Simulation summary

Calculations on CrSnO4 (space group P2_1/c, #14) with r²SCAN+U shifted to the HSE06 gap yield a long-wavelength refractive index of 2.59, an optical permittivity ε_opt of 6.71, a refractive index n (λ = 589 nm) of 2.85, a long-wavelength refractive-index anisotropy of 0.349, a birefringence value (Δn) at λ = 589 nm of 0.145 and a photon energy hν at the 1 per micron onset of direct absorption of 1.71 eV.